Computed values

With r2SCAN, we obtain for Ti2FeCo3GaGe in P3m1 a maximum magnetic moment on an individual atom of 2.14 Bohr magnetons, a μ_0M_s of 0.00 T, an abs(P(EF)) of 0.00 % and a magnetic energy difference ΔE = E_other − EFM (lowest-energy other order) of -34 meV per magnetic atom. Calculations on CaV3O8 in C2/m with HSE06 (remark: the magnetic order is undecided) yield a maximum magnetic moment on an individual atom of 0.77 Bohr magnetons, a μ_0M_s of 0.07 T and a magnetic energy difference ΔE = E_other − EFM (lowest-energy other order) of 0.0 meV per magnetic atom. Calculations on AgSO4 in Pnma with r2SCAN yield a maximum magnetic moment on an individual atom of 0.40 Bohr magnetons, a μ_0M_s of 0.00 T and a magnetic energy difference ΔE = E_other − EFM (lowest-energy other order) of -57 meV per magnetic atom. With r2SCAN, we obtain for Hf2CoPb in P4/nmm (remark: the magnetic order is undecided) a maximum magnetic moment on an individual atom of 1.52 Bohr magnetons, a μ_0M_s of 0.00 T, an abs(P(EF)) of 0.00 % and a magnetic energy difference ΔE = E_other − EFM (lowest-energy other order) of -2.2 meV per magnetic atom. With r2SCAN, we obtain for Sc2Co5NiB in I4mm a maximum magnetic moment on an individual atom of 1.03 Bohr magnetons, a μ_0M_s of 0.42 T, an abs(P(EF)) of 86 % and a magnetic energy difference ΔE = E_other − EFM (lowest-energy other order) of 25.2 meV per magnetic atom. Calculations on CuNiMn2S4 in I-42m with r2SCAN yield a maximum magnetic moment on an individual atom of 3.97 Bohr magnetons, a μ_0M_s of 0.54 T and a magnetic energy difference ΔE = E_other − EFM (lowest-energy other order) of 78 meV per magnetic atom. With r2SCAN, we obtain for NiIr3Pt3Ag3 in R-3m a maximum magnetic moment on an individual atom of 1.09 Bohr magnetons, a μ_0M_s of 0.00 T, an abs(P(EF)) of 0.00 % and a magnetic energy difference ΔE = E_other − EFM (lowest-energy other order) of -32 meV per magnetic atom. In experiments on FeCo (Pm-3m), the ordered moment is 2.8 μB (for Fe, ordered alloy, approximate, neutron diffraction and magnetization). In experiments on FeCo (phase not stated), the saturation magnetisation is 2.4 T (approximate value, 50% Co). With r2SCAN, we obtain for FeCo in Fd-3m a maximum magnetic moment on an individual atom of 2.86 Bohr magnetons, a μ_0M_s of 2.40 T, an abs(P(EF)) of 59 % and a magnetic energy difference ΔE = E_other − EFM (lowest-energy other order) of 269 meV per magnetic atom. Calculations on Pb15CrS32 in I4 with HSE06 (remark: the magnetic order is undecided) yield a maximum magnetic moment on an individual atom of 3.39 Bohr magnetons and a μ_0M_s of 0.04 T. With r2SCAN, we obtain for Lu2Fe3O7 in Pnnm a maximum magnetic moment on an individual atom of 3.71 Bohr magnetons, a μ_0M_s of 0.00 T and a magnetic energy difference ΔE = E_other − EFM (lowest-energy other order) of -74 meV per magnetic atom. Calculations on Cr2CuB2 in I-4m2 with r2SCAN yield a maximum magnetic moment on an individual atom of 1.79 Bohr magnetons, a μ_0M_s of 0.00 T, an abs(P(EF)) of 0.00 % and a magnetic energy difference ΔE = E_other − EFM (lowest-energy other order) of -89 meV per magnetic atom. With r2SCAN+rVV10, we obtain for SnV2Br6 in P-1 a maximum magnetic moment on an individual atom of 2.48 Bohr magnetons, a μ_0M_s of 0.00 T and a magnetic energy difference ΔE = E_other − EFM (lowest-energy other order) of -104.6 meV per magnetic atom. With r2SCAN, we obtain for Ba2CuPaO6 in Fm-3m a maximum magnetic moment on an individual atom of 0.95 Bohr magnetons, a μ_0M_s of 0.00 T and a magnetic energy difference ΔE = E_other − EFM (lowest-energy other order) of -56 meV per magnetic atom. With r2SCAN, we obtain for Mn2FeCr5N8 in P4/mmm a maximum magnetic moment on an individual atom of 3.37 Bohr magnetons, a μ_0M_s of 0.00 T, an abs(P(EF)) of 0.00 % and a magnetic energy difference ΔE = E_other − EFM (lowest-energy other order) of -147 meV per magnetic atom. With r2SCAN+rVV10, we obtain for GdIn13Se21 in P3 (remark: the magnetic order is undecided) a maximum magnetic moment on an individual atom of 6.98 Bohr magnetons, a μ_0M_s of 0.08 T and a magnetic energy difference ΔE = E_other − EFM (lowest-energy other order) of 0.0 meV per magnetic atom. With HSE06, we obtain for LiGdGeSiN4 in I-4 (remark: the magnetic order is undecided) a maximum magnetic moment on an individual atom of 6.90 Bohr magnetons, a μ_0M_s of 0.00 T and a magnetic energy difference ΔE = E_other − EFM (lowest-energy other order) of 0.0 meV per magnetic atom.